DFT results

Within r²SCAN+rVV10 shifted to the HSE06 gap, TlSmS2 [R-3m, rhombohedral] is found to have a refractive index at 589 nm (E ⊥ c) of 2.73 and a nc(589 nm) of 2.79.

Within r2SCAN meta-GGA, VCo3Ni4 [I4/mmm, tetragonal] is found to have an interband contribution to ε2 at 3 eV of 18 and an interband contribution to ε2 at 5 eV of 4.9.

Fe2Rh7Pt2 [P-1] was studied in r2SCAN meta-GGA, where its maximum sphere-projected spin moment equals 3.38 Bohr magnetons.

Sr2AuGa5 [Cmcm, orthorhombic] was studied in r2SCAN meta-GGA, where its optical reflectivity R at 450 nm equals 58 %, its optical reflectivity R at 550 nm equals 59 %, its optical reflectivity R at 633 nm equals 57 % and its optical reflectivity R at 650 nm equals 58 %.

NbICl3 [Immm, orthorhombic] was studied in r²SCAN+rVV10, where its minimum Nb–Cl interatomic distance equals 2.32 Å and its minimum Nb–I interatomic distance equals 2.75 Å.

Within r2SCAN meta-GGA, Y2Cu4Ga3Ge [P-4m2, tetragonal] is found to have a ratio of absorption cross-section to particle volume for a small sphere suspended in water at wavelengths of 400 to 700 nm of 22 μm²/μm³ and a ratio of absorption cross-section to particle volume for a small sphere suspended in water at wavelengths of 700 to 1350 nm of 5.4 μm²/μm³.

Within r2SCAN meta-GGA, Mg5Zn4Sn [P4/mmm, tetragonal] is found to have an average Bader charge of Mg of 1.53 e, an average Bader charge of Zn of -1.61 e and an average Bader charge of Sn of -1.20 e.

Within r2SCAN meta-GGA, BaMg3Ag2 [P6/mmm] is found to have a Ba 5p PDOS per atom integrated over occupied states of 6.0, a mean energy of the filled barium 5p states measured from the Fermi level of -13.93 eV, an Ag 4d PDOS per atom integrated over occupied states of 9.9 and a mean energy of the filled silver 4d states measured from the Fermi level of -5.16 eV.

Within r2SCAN meta-GGA, Sc4RhPd2Zn [R-3m, rhombohedral] is found to have a minimum Sc–Rh interatomic distance of 2.78 Å, a minimum Sc–Pd interatomic distance of 2.80 Å and a minimum Sc–Zn interatomic distance of 2.87 Å.

CaIr2GaP [P4/nmm, tetragonal] was studied in r2SCAN meta-GGA, where its ratio of absorption cross-section to particle volume for a small sphere suspended in water at wavelengths of 400 to 700 nm equals 17 μm²/μm³ and its ratio of absorption cross-section to particle volume for a small sphere suspended in water at wavelengths of 700 to 1350 nm equals 6.2 μm²/μm³.

Within r2SCAN meta-GGA, ScZrNiIr [F-43m, cubic] is found to have an average Bader charge of Sc of 1.59 e, an average Bader charge of Zr of 1.60 e, an average Bader charge of Ni of -0.90 e and an average Bader charge of Ir of -2.29 e.

La8RhCu2 [C2/m, monoclinic] was studied in r2SCAN meta-GGA, where its C46 equals 5.2 GPa.

K2Na3GaBr6 [C2/m, monoclinic] was studied in r²SCAN+rVV10, where its absolute value of eQV_zz/h at the gallium nucleus equals 1.98 MHz and its highest Ga NQR frequency equals 0.988 MHz.

Sc3Ag2Zn [P-3m1, trigonal] was studied in r2SCAN meta-GGA, where its average atomic basin volume of scandium from Bader analysis equals 12.2 Å3, its average atomic basin volume of silver from Bader analysis equals 27.9 Å3 and its average atomic basin volume of zinc from Bader analysis equals 24.6 Å3.

RaCrS2 [P4/nmm, tetragonal] was studied in r²SCAN+rVV10, where its maximum sphere-projected spin moment equals 3.33 Bohr magnetons.

TiCrSi [P-62m] was studied in r2SCAN meta-GGA, where its titanium site moment equals -0.45 Bohr magnetons and its chromium site moment equals 1.73 Bohr magnetons.